Computed values

* Fe7Ni2 in P-31m: hybrid DFT (HSE06) calculated Eg 0.00 eV